Calculated properties

| crystal | symmetry | method | remark | CBM effective mass [m_0] |
|---|---|---|---|---|
| monoclinic SnPb₅SeS₅ | Pm, monoclinic | r²SCAN | - | 0.18 |
| tetragonal BPSe₄ | I4̄, tetragonal | WC | - | 1.17 |
| monoclinic Bi₂Sb₂STe₅ | Cm, monoclinic | r²SCAN+D3(BJ) | - | 0.13 |
| monoclinic Li₄Pb₂SnGeS₄Se₄ | P2, monoclinic | AM05 | - | 0.48 |
| triclinic Mg₄As₃P₅ | P1, triclinic | r²SCAN | - | 0.50 |
| Ga6Al2P4SbAs3 | Cm | HSE06 | - | 0.13 |
| monoclinic RbLi₂AcBiSb | C2/m, monoclinic | PBEsol | doubtful | 0.57 |
| orthorhombic Ca₃MgS₃O | Amm2, orthorhombic | mTASK | - | 0.53 |
| MgCd2Cl6 | C2/m | r²SCAN+D4 | - | 0.45 |
| Mg2Cd3STe4 | Imm2 | PBEsol | doubtful: it relaxed to a cell whose proportions differ from the given one's by over 8% | 0.12 |
| monoclinic AgAuO₃ | Cc, monoclinic | mTASK | - | 1.31 |
| SrCaMo2O8 | I-4 | TASK | - | 3.11 |
| HfTiZrS3Se3 | R3 | GLLB-SC | - | 0.67 |
| orthorhombic CsRbInBr₅ | Pmmm, orthorhombic | PBEsol+D3 | - | 0.44 |
| rhombohedral Mg₂Cd₃S₃Se₂ | R3m, rhombohedral | r²SCAN | - | 0.19 |
| cubic Ti₄Fe₃RuAl₈ | P4̄3m, cubic | AM05 | - | 3.24 |
| orthorhombic BiSeCl | Pnma, orthorhombic | r²SCAN+D3(BJ) | - | 0.38 |
| monoclinic Cs₂TlSb | P2₁/m, monoclinic | r²SCAN | - | 0.76 |
| H2InCl5 | P1 | rev-vdW-DF2 | - | 0.76 |
| monoclinic BiGaO₃ | Cm, monoclinic | PBEsol | - | 0.37 |
| Sc2Te3 | R-3 | HSE06 | - | 0.59 |
| tetragonal CaSnSeS | I4̄m2, tetragonal | vdW-DF2 | - | 0.11 |
| Na4Al2Sc2Te3Se5 | Cm | LDA | - | 0.35 |
| KNa3Cu4S4 | C2/m | PBEsol | doubtful: the gap is so narrow that the bands may be inverted | 0.09 |